DFT results

Formula, Space group, System, Method, Remark, Result
(010)-oriented Cs15NaPd8I16Cl32 surface, Imm2, -, r²SCAN, -, surface energy per unit area 0.26 J m⁻²
(10-11)-oriented KNdTe2 surface, R-3m, -, r²SCAN, -, surface energy per unit area 0.44 J m⁻²
Ge7SiO16, Pmmm, -, r²SCAN, -, compression modulus 258 GPa
CsSc3Zr4N8, P2/m, -, r2SCAN+rVV10, -, density 5.95 g/cc; energy above the lowest-energy combination of other phases 14 meV/atom; cohesive energy 6.66 eV/atom; N(EF) 0.14 per eV per atom
CsMn6Ni4As2, I4/mmm, -, r²SCAN, the magnetic order is undecided, net magnetization 1.97 Bohr magnetons per atom
(010)-oriented Ni3GaSi5 surface, Imm2, nonmagnetic calculation, r²SCAN, -, surface energy per unit area 1.37 J m⁻²
Pd6Sn5Sb, Pmn21, -, r²SCAN, -, V/N 19.7 Å3/atom
(111)-oriented Si15C12N4 surface, I-43m, -, r²SCAN, may be polar, surface energy per unit area 3.91 J m⁻²
In9Sn7OTe15, R3m, -, r2SCAN+rVV10, -, shear modulus μ 14 GPa; modulus of elasticity in tension 37 GPa
TiTa3Si2, Cmmm, -, PBEsol, -, shear modulus μ 125 GPa; modulus of elasticity in tension 311 GPa
LiLaO2, P21/c, -, r²SCAN, -, E_f -3.04 eV/atom
(130)-oriented BaMg2Ga2N4 surface, P4/m, -, r²SCAN, -, surface energy per unit area 1.10 J m⁻²
Cs2La4Th2Ge5Se7, P1, -, PBEsol, -, net magnetization 0.00 Bohr magnetons per atom
BeGeN2, I-42d, (110) surface, r²SCAN, -, surface energy per unit area 2.32 J m⁻²
Ge2P2S6, R-3, -, HSE06, -, calculated bandgap 1.97 eV
ZnGa2SiP4, I-42m, -, HSE06, -, net magnetization 0.00 Bohr magnetons per atom